First-principles data

compound	space group	case	functional	formation energy from the elements [eV per atom]	measured
Ca$_{3}$AsH$_{3}$	Pm$\bar{3}$m	-	r2SCAN meta-GGA	-0.65	-
CsInPo$_{2}$	C2/c	-	r2SCAN+rVV10	-0.71	-
BiInTe$_{3}$	R3m	-	r2SCAN+rVV10	-0.31	-
rubidium trifluorocadmate	P6$_{3}$mc	-	r2SCAN meta-GGA	-2.59	-
Mg3ZrN3F	Pm-3m	-	r2SCAN meta-GGA	-1.80	-
SbAsO$_{3}$	R3m	-	HSE06 hybrid DFT	-1.17	-
thortveitite-type indium digermanate	-	-	HSE06 hybrid DFT	-1.69	-
SbPo	Fm$\bar{3}$m	-	r2SCAN+rVV10	0.06	-
Na$_{2}$Sr$_{2}$Ti$_{4}$VSi$_{2}$O$_{16}$(PO$_{4}$)	Pc	-	r2SCAN meta-GGA	-3.03	-
barium tellurite	Pnma	-	r2SCAN meta-GGA	-2.04	-
calcium metaphosphate	P1	-	r2SCAN meta-GGA	-2.65	CaP2O6 (amorphous): formation enthalpy = -587 kcal/mol (298 K)
CaNd3ON3	P4/mmm	-	r2SCAN meta-GGA	-1.97	-
Ti5TaGeSb	Pmm2	-	r2SCAN meta-GGA	-0.38	-
InHfS$_{4}$Cl	Pmmn	-	r2SCAN+rVV10	-1.24	-
SmCo2N2	I4/mmm	no spin	r2SCAN meta-GGA	-0.22	-
K$_{2}$AgTaO$_{4}$	P4/mmm	-	r2SCAN meta-GGA	-2.16	-